formula	system	functional	remark	¹⁷O quadrupolar coupling constant C_Q [MHz]
low-density amorphous InGaZnO$_{4}$ (5.53 g/cm³)	O atom (bonded to 2 Ga and 1 Zn at 1.79 to 1.98 Å), pristine structure from quench run 8	LAK on r2SCAN geometries	such values missed their lab check; a learned potential made the glass; the sign means little, as η is near 1	-3.84